Computed values

1. Al1 Lu3 N1 [Pm-3m]: MACE-MPA-0 (machine-learned potential) ΔE_f -1.0 eV/atom